DFT results

Q: What does r2SCAN give for a neutral H interstitial in Cd2HgSeTe2 (space group P3m1) (36-atom cell, from the pure elements) (remark: doubtful)?
A: The ΔE_f is 1.5 eV.

Task: estimate the HSE06 result for a neutral lead vacancy (site 1 of 4) in ordered PbSe0.25Te0.75 (space group Pm) (32-atom cell).
Answer: theoretical maximum bandgap in the neighbourhood of the Fermi energy 0.636 eV